Computed values

Calculations on ZrAuCu4 [F-43m] (+1.6% biaxial strain in the (111) plane) with mBEEF yield an average volume per atom of 14 Å3/atom.